First-principles data

Crystal; Symmetry; Functional; Shear modulus of elasticity [GPa]; Young's modulus [GPa]
ZnMo2Re2S8; Imm2; r²SCAN+rVV10; 67; 169
rhombohedral aluminium carbide; -; r2SCAN; 124; 300
rhombohedral Mg-Pt-Al compound MgPt6Al8; R-3; r2SCAN; 77; 199
hexagonal Nb-Mn-Co compound Nb2Mn3Co; P6_3/mmc; r2SCAN; 95; 235
hexagonal ordered Hf0.25Zr0.75; P6_3/mmc; r2SCAN; 46; 120
L12 TaRh3; Pm-3m; r2SCAN; 166; 417
tetragonal Sc-Ni compound ScNi31; I4/mmm; r2SCAN; 97; 252
BaPdGe2; Pmmn; r²SCAN+rVV10; 20; 55
orthorhombic Cd2MgSe2S; Cmc2_1; r2SCAN; 16; 45
triclinic CrTi2O5 (chromium titanium oxide); P-1; r²SCAN+U+rVV10; 93; 243
monoclinic Ni2V4O9 (nickel vanadium oxide); Cc; r²SCAN+rVV10; 81; 216
hexagonal Lu-Tc compound LuTc2; P6_3/mmc; r²SCAN+rVV10; 28; 80
orthorhombic CaZn2AlSi (calcium zinc aluminum silicide); Imm2; r2SCAN; 58; 137
Co3Ni; P63/mmc; r2SCAN; 115; 294
tetragonal Fe11Si5 (iron silicide); I4/mmm; r2SCAN; 113; 293
B2 PtSc; -; r2SCAN; 45; 122
monoclinic InAl2As3 (indium aluminum arsenide); Cc; r2SCAN; 39; 99
monoclinic FeZnGe2O6; C2/c; r²SCAN+U; 51; 132
L21 GaTaFe2; -; r2SCAN; 99; 246
Ti2Rh5Ga; Pbam; r2SCAN; 108; 281
orthorhombic Sc3Sb2S; Immm; r2SCAN; 48; 119
orthorhombic HfSn2O6 (hafnium tin oxide); Pbcn; r2SCAN; 90; 234
tetragonal Ti2Si (titanium silicide); I4/mcm; PBEsol; 105; 256
Rb2TeCl4; I4/mmm; r²SCAN+rVV10; 8; 21